First-principles data

[r²SCAN+rVV10] pristine rhodium (111) substrate, O atom (bonded to N) of intact adsorbed N2O, adsorbed at an areal density of 1.01/nm² (remark: at best metastable, as a reacted form is lower): O-N bond distance = 1.20 Å, height h above the top non-H atom of the adsorbate-free slab = 3.0 Å
[r²SCAN+rVV10] Ru(0001), with a quarter layer of O in hcp hollows (2×2), O atom (bonded to N) of intact adsorbed N2O, coverage 0.99 per nm² (remark: at best metastable, as a reacted form is lower): O-N bond distance = 1.18 Å, height h above the top non-H atom of the adsorbate-free slab = 3.2 Å
[RPBE at r²SCAN's lattice] beta-silicon nitride (P63/m, No. 176), oxygen at an interstitial site, q = +1, point group C1: d(O–N) at the defect = 1.340 Å
[r²SCAN+rVV10] pristine iridium (111) substrate, O atom (bonded to N, and to Ir of the surface) of intact adsorbed N2O, adsorbed at an areal density of 0.98/nm² (remark: at best metastable, as a reacted form is lower): O-N bond distance = 1.34 Å, r(O_ads–Ir_surf) = 2.04 Å, height h above the top non-H atom of the adsorbate-free slab = 2.1 Å
[r²SCAN+rVV10] gaseous nitrosyl fluoride (FNO), O atom (bonded to N), isolated molecule: O-N bond distance = 1.13 Å